First-principles data

compound; symmetry; case; method; result; experiment
antifluorite Na2Se; -; (110)-plane biaxial strain: -1%; DFT (PBEsol); "volumetric mass density 2.698 g/cm³; mean nearest-neighbour (NN) spacing 2.912 Å; shortest Se–X distance (X in the first shell) 2.912 Å; longest Se–X distance (X = first-shell neighbor) 2.934 Å; ε_zz (z normal to the (110) plane) 0.675 %"; unstrained Na2Se (Fm-3m): density = 2.625 g/cm³ (283 K)
rock-salt SnTe; Fm-3m; -; DFT (PBEsol); "volumetric mass density 6.586 g/cm³; mean nearest-neighbour (NN) spacing 3.143 Å; lattice constant a 6.286 Å; mean Sn-site bond distance (CN = 6) 3.143 Å"; density = 6.45 g/cm³ (298 K), a = 6.28 Å (cubic)
ZrTiO4; I-4m2; -; DFT (PBEsol); "volumetric mass density 4.400 g/cm³; mean nearest-neighbour (NN) spacing 1.980 Å; mean Ti–neighbor distance (6 nearest neighbors) 1.974 Å; mean Zr–neighbor distance (6 nearest neighbors) 2.074 Å"; ZrTiO4 (orthorhombic, Pbcn): density = 5.15 g/cm³ (theoretical density from unit cell)
Mg2Zn; Fm-3m; -; DFT (PBEsol); "volumetric mass density 2.900 g/cm³; mean nearest-neighbour (NN) spacing 2.768 Å; lattice constant a 6.392 Å; mean Zn-site bond distance (CN = 8) 2.768 Å"; -